DFT results

* 2H-AlN, substitutional Li on the Al site complexed with a N vacancy defect, charge +2, spin 1/2, about Cs symmetry, nucleus: Al with 4 N at 1.86 to 1.90 Å, 1.9 Å from the atom with the most spin, mean of 2 alike: DD-PBE0 on HSE06 geometries ²⁷Al CQ 5.30 MHz, site spin magnetisation (Voronoi-cell integration) -0.004 electrons